formula & space group & theory & result \\
\hline
PbSe3SrTeZn2 & Pm, #6 & GGA-PBEsol & bulk modulus 43 GPa \\
ordered Sn0.5Ge0.5 & P-6m2, #187 & GFN1-xTB (tight binding) & lowest optical phonon at the zone centre (negative if imaginary) 28.64 cm⁻¹ \\